crystal; space group; system; theory; surface energy σ [J m-2]; measured
bcc molybdenum; -; (110) surface, thickness t = 13.4 Å; DFT (PBE); 2.87; Mo (bcc, Im-3m): mean surface energy = 2.2 J/m²
Sr₃Hg₂; P4/mbm; (100) surface, thickness t = 4.6 Å; DFT (PBE); 0.48; -